rearranged form of bare monoclinic HfO2(001), after adsorbing 5.7 HBr per nm², removal of one surface atom as H2O(g), 1.05 nm² cell; rev-vdW-DF2//r²SCAN+rVV10 (remark: not checked against measurements; a rebuilt layer, which a real surface needn't reach; an upper bound); removal energy of the most easily removed site found, with surface species providing any ligands: 1.00 eV
bcc Mo(110) / 29 O atoms per nm² / hcp Ru(0001) junction, listed from the bottom up, matched at 14:15 surface cells, strained by up to 1.4%, each crystal's close-packed rows turned from the last one's by 11°; GGA-PBEsol (remark: the same calculation in r2SCAN missed its lab check; an idealized interface; the parted faces rebuild; a lower structure may exist); work of separation along the weakest cleavage plane: 0.64 J m⁻²
amorphous In-Ga-Zn-O (In:Ga:Zn = 1:4:1), Ga atom (with a share of the trapped electrons; neighbours O at 1.94, 2.01, 2.06 and 2.10 Å; nearest metal Ga at 2.44 Å; 1.48 Å from the defect) at an O vacancy holding one H (charge -1; as H on metal; the missing O was bonded to 3 Ga; nearest metals Ga at 1.5 Å, Ga at 1.6 Å, Ga at 2.1 Å, Ga at 2.7 Å and Ga at 3.4 Å); r²SCAN (remark: a learned potential made the glass; metals trap two of the electrons, and in HSE06 such forms are almost never as stable as charge +1); sphere-projected s population difference for the same atom (defective minus defect-free): 0.13
NiAl (Pm-3m), Mg on Ni's site at the antiphase boundary on (112), with a shift of 1/2[11-1]; RPBE on r²SCAN geometries (remark: not checked against measurements); segregation energy at the site closest to the fault plane (negative = bound): -0.897 eV
Mo(110) (clean) vs. a-TiO2 (4.1 OH nm⁻²), initial uptake of MoCl5 after the inhibitor (dimethylamino)trimethylsilane (100 Pa; a full layer wherever it stays), precursor at 10 Pa; transition-state theory on optB88-vdW//r²SCAN+rVV10 (no better than guessing on published processes) (remark: r2SCAN+rVV10 missed its lab check on sticking probabilities; first steps on ideal surfaces, not a film's selectivity; one patch of a glass that a learned potential made; the limits are for a further step that takes 1 s or no time; this approach missed its lab check on selectivity; uptake on Mo(110) may be too high; uptake on TiO2 may be too high); lower limit of log10 r_uptake(Mo(110)) − log10 r_uptake(TiO2) at 250 °C: 5.6; lower limit of log10 r_uptake(Mo(110)) − log10 r_uptake(TiO2) at 400 °C: 5.5; lower limit of log10 r_uptake(Mo(110)) − log10 r_uptake(TiO2) at 550 °C: 5.4; upper limit of log10 of the uptake rate on Mo(110) over that on TiO2 at 250 °C: 8.7; upper limit of log10 of the uptake rate on Mo(110) over that on TiO2 at 400 °C: 7.9; upper limit of log10 of the uptake rate on Mo(110) over that on TiO2 at 550 °C: 7.4
single Sc atom on freestanding 1H-WSe2 monolayer with one Se vacancy in the top Se layer; HSE06+rVV10 on r²SCAN+rVV10 geometries (remark: not checked against measurements); penetration barrier from above, relative to the landing site: 4.25 eV; penetration barrier from below, relative to the landing site: 1.33 eV
pair of neutral Mo and La atoms in vacuum, lowest electronic state found, spin-unrestricted; scalar-relativistic r²SCAN; number of excess majority-spin electrons at a distance of 0.35 Å: 1; number of excess majority-spin electrons at a distance of 0.4 Å: 1; number of excess majority-spin electrons at a distance of 0.45 Å: 1; number of excess majority-spin electrons at a distance of 0.5 Å: 1; number of excess majority-spin electrons at a distance of 0.6 Å: 7; number of excess majority-spin electrons at a distance of 0.7 Å: 3
gas-phase reaction Al(CH3O)Cl2 → AlCl2 + CH3O; PBE0-D3(BJ) (remark: not checked against measurements); enthalpy of reaction at 298 K: 438.6 kJ mol⁻¹; ΔS at 298 K and 1 bar: 160 J/(mol K)
amorphous In-Ga oxide (In:Ga = 1:1), In atom (with a share of the trapped electrons; neighbours O at 2.11, 2.19, 2.30 and 2.46 Å; nearest metal In at 2.93 Å; 3.68 Å from the defect) at interstitial H (charge -1; as a hydroxyl; nearest metals Ga at 2.3 Å, In at 2.5 Å, In at 2.7 Å, In at 2.7 Å and In at 2.9 Å); r²SCAN ΔSCF (remark: not checked against measurements; a learned potential made the glass; metals trap two of the electrons, and in HSE06 such forms are almost never as stable as charge +1; without the cell's charged background, about 0.2 eV higher per unit of positive charge); In 3d core-level binding energy shift relative to the In average in the defect-free film: -0.61 eV
2H-MoSe2 (P63/mmc), S on Se's site; r²SCAN+rVV10; Bader charge on S for defect charge state q = 0: -0.73 e
amorphous Si3N4 with 4.3 NH2 and 4.3 NH per nm², C atom (in C4H8O; bonded to H, O and C, and to N of the surface) of reacted butanal (inserted into a surface Si-N bond), coverage 0.86 per nm²; r²SCAN+rVV10 (remark: one small patch, and a learned potential made the glass; the surface is metastable, as it has a lower form; other products may be lower); d_C-H: 1.10 Å; d_C-O: 1.44 Å; internuclear distance of the carbon-carbon bond: 1.52 Å; d(C–N_surf): 1.43 Å; height relative to the topmost heavy atom of the surface before adsorption: 0.3 Å
amorphous InGaZnO4 quenched at 270 K/ps, In atom (bonded to 6 O; 3.28 Å from the defect) at interstitial H (charge +1; as a hydroxyl; nearest metals Ga at 2.4 Å, In at 2.6 Å, In at 2.8 Å, Zn at 2.9 Å and Ga at 3.1 Å); r²SCAN (remark: such values missed their lab check, which had only other elements; a learned potential made the glass); C_Q (e²qQ/h) of ¹¹⁵In: 159 MHz; electric-field-gradient (EFG) asymmetry η: 0.41
WC-type MoP, r2SCAN structure; LAK + Boltzmann transport with a constant relaxation time (remark: the same calculation in r2SCAN missed its lab check on Hall coefficients for a constant mean free path; the mean Hall coefficient's sign depends on the scattering that is assumed); 295 K ordinary Hall coeff. (low field, B along a, − for electrons, + for holes): 1.04 ×10⁻¹⁰ m³/C; ordinary part of the weak-field Hall coefficient at 295 K for H//c (RH < 0 if electron-like): -3.41 ×10⁻¹⁰ m³/C; low-field ordinary Hall constant at 295 K, averaged over field directions (positive if hole-like): -0.445 ×10⁻¹⁰ m³/C
amorphous MgAl2O4, reaction Mg-O + H2O → Mg-OH + H-O of one molecule with one Mg-O bond, at one 2.27 Å bond picked for a low transition state, with the attacked Mg bonded to 5 O, and the leaving O to 2 Al and 2 Mg at angles of 86°, 89° and 127° to the bond; rev-vdW-DF2 on r²SCAN+rVV10 geometries (remark: barely checked against measurements; a learned potential made the glass; other bonds change too; probably about 0.2 eV too low, to judge by coupled cluster on molecules; the search is unsure in glasses with a metal); energy of the activated complex relative to the free gas and the bare glass: -0.31 eV
gaseous Ti(CH2SiMe3)Cl2, name: dichloro(trimethylsilylmethyl)titanium; ωB97M-V//ωB97X-D3(BJ) (remark: not checked against measurements); adiabatic ionization energy (rearranged cation): 6.90 eV
adsorbed O on the (2×1)-reconstructed Ge(100) surface with each dimer atom capped by one H, coverage 0.78 per nm², reacted: OH (with H from the surface, on Ge); rev-vdW-DF2//r²SCAN+rVV10 (remark: not checked against measurements; other products may be lower); reactive adsorption energy from the gas (negative if exothermic): -5.55 eV
Si2H6 on the mixed cobalt/silicon-terminated CoSi (100) surface; detailed balance with unit sticking on optB88-vdW//rev-vdW-DF2 (remark: the same calculation in rev-vdW-DF2 missed its lab check on binding energies; some starts fell apart, so it may be short-lived); base-10 logarithm of the desorption rate constant in s⁻¹ at 200 °C: -4.4; base-10 logarithm of the desorption rate constant in s⁻¹ at 300 °C: -0.7; base-10 logarithm of the desorption rate constant in s⁻¹ at 400 °C: 1.9
one Cr atom on free-standing graphene with a four-atom hole (one C and its three neighbours) whose 6 rim atoms each carry one H; rev-vdW-DF2 on r²SCAN+rVV10 geometries (remark: the same calculation in r2SCAN+rVV10 missed its lab check); Eb at the lowest-energy site, relative to the free atom (positive = bound): 1.57 eV; energy at the global minimum site vs. adatom on the pristine sheet: -1.16 eV
gas-phase reaction TiH(OMe)3 → Ti(OMe)2 + MeOH; ωB97M(2)//PBE0-D3(BJ) (remark: not checked against measurements); enthalpy of reaction at 298 K: 267.2 kJ mol⁻¹
YAl3N4 (Cm, No. 8), sulfur on the nitrogen site (S_N), an ordered alloy, on the 2a site with 4 Al neighbours at a mean 2.02 Å; DD-RSH-CAM (remark: this method missed its lab check); maximum stable charge state, q_max: 1 e; lowest thermodynamically stable charge state: 0.00 e
gaseous GeMe, name: methylgermanium; binary-encounter-Bethe (BEB) theory on Hartree-Fock orbitals with an ωB97M-V threshold (remark: not checked against measurements); peak total electron-impact ionisation cross-section: 7.52 Å²; electron kinetic energy at the ionisation cross-section peak (E_peak): 55 eV
Cu(100), with half a layer of Cl in fourfold hollows (c(2×2)), reaction SiMe3(NMe2) → C5H14NSi* + H* (by C-H scission, on the surface's metal atoms; SiMe3(NMe2) = (dimethylamino)trimethylsilane), 1.01 nm² cell; rev-vdW-DF2//r²SCAN+rVV10 (remark: r2SCAN+rVV10 missed its lab check on barriers); activation barrier from the adsorbed state: 1.51 eV; transition-state energy relative to the separated reactants: 0.96 eV
c-In2O3, copper on the indium site (Cu_In), charge 0, spin 1, on the In site with 6 O at a mean 2.18 Å, about S6 symmetry, nucleus: Cu with 6 O at 2.05 to 2.06 Å, part of the defect and with the most spin; PBEsol on HSE06 geometries (remark: transition-metal guests' couplings missed their lab check; much of the isotropic part may be the PAW potential's error; the orbital term is left out, and may be large); ⁶³Cu isotropic hyperfine constant: -184 MHz
the gas-phase reaction GaHF2 → GaF2 + H; ωB97M(2)//PBE0-D3(BJ) (remark: not checked against measurements); bond dissociation energy at 298 K (as an enthalpy): 334.6 kJ mol⁻¹
Sn-doped Ta(110) (one substitutional dopant, site 2.2 Å below the surface); rev-vdW-DF2 (remark: this method missed its lab check on pure metals); substitution energy E_sub (Sn from solid α-Sn, Ta to solid Ta): 0.35 eV; impurity segregation energy, E(this site) − E(same site type 4.6 Å deep): 0.51 eV
one Na adatom on freestanding perfect 1H-MoS2 monolayer with the in-plane lattice expanded by 6% biaxially; rev-vdW-DF2 on r²SCAN+rVV10 geometries (remark: not checked against measurements); through-sheet diffusion barrier from where the atom lands: 4.38 eV
BH⁻ → H⁻ + B (gas phase); ωB97M-V//ωB97X-D3(BJ) (remark: not checked against measurements; more diffuse functions might bind the anion more); fragmentation energy at 0 K: 2.92 eV
polar orthorhombic (Pca21) ZrO2, stress-free, uniform polarization reversal with oxygen crossing the cation planes, through Pbcm; RPA@r²SCAN on r²SCAN+rVV10 geometries (remark: not checked against measurements); energy barrier for polarization reversal: 144.0 meV per formula unit
O in place of one N atom 4.8 Å below the N-terminated ε-TaN(10-11) surface; r²SCAN+rVV10 on rescaled rev-vdW-DF2 geometries (remark: the same calculation in rev-vdW-DF2 missed its lab check on pure metals); substitution energy (O taken from gaseous H2O minus H2, N returned to gaseous NH3 minus 3/2 H2): 0.42 eV
V_O defect in the interface region of a-HfO2 on a-InGa3Zn2O8, 0.2 Å into the amorphous HfO2 from interface 1, at a site bonded to 2 Hf + 1 In; HSE (remark: one site in one model; one charge is only metastable; includes a wider rearrangement of the stack; a lower structure may be missing; this method missed its lab check); (+2/0) charge transition level above the a-InGa3Zn2O8 VBM: 3.86 eV; energy from the +2/0 transition level up to the amorphous InGa3Zn2O8 CBM: -1.00 eV; (+2/0) charge transition level above the a-HfO2 VBM: 3.30 eV; energy from the +2/0 transition level up to the amorphous HfO2 CBM: 2.25 eV
bare (001) surface of C54-TiSi2, C atom (bonded to 3 H and C) of intact adsorbed EtCOOH, coverage 0.64 per nm²; RPBE ΔSCF on r²SCAN+rVV10 geometries (remark: its lab check passed, but had no case like this; the thin slab distorts; the surface is metastable, as it has a lower form; a bond of the surface opens); C 1s binding energy (referenced to the Fermi level, calibrated to one measured line): 285.38 eV
gas-phase reaction SiH2Br2 → SiHBr2 + H; a collision-limit estimate on PBE0-D3(BJ) with Lindemann falloff (remark: not checked against measurements); log10 of the upper-bound first-order rate constant (s⁻¹) at 300 °C under 100 Pa of N2: -17.4